Simulation summary

compound & space group & case & theory & theoretical energy band gap [eV] \\
\hline
molybdenum iron boride MoFe$_{2}$B$_{4}$ & Immm & - & DFT (r2SCAN) & 0.00 \\
RbAu (rubidium auride) & Pm$\bar{3}$m & - & HSE06@PBE & 0.48 \\
Sb$_{3}$B$_{5}$N$_{8}$ & P3m1 & - & r2SCAN+D3(BJ) & 0.00 \\
Li$_{2}$Ag intermetallic & R3m & - & SCAN & 0.00 \\
cadmium tin oxide CdSnO$_{2}$ & P4mm & - & HSE06@PBE & 1.13 \\
VHfS$_{2}$Se$_{2}$ & - & two-dimensional (2D) nanosheet & WC & 0.00 \\
ordered Ga$_{0.5}$Al$_{0.5}$N & P4/mmm & [001] axis strained by -3%, remaining dimensions unchanged & GW (G₀W₀@PBE) & 2.05 \\
InGa2YN4 & P-42m & - & DFT (r2SCAN) & 1.29 \\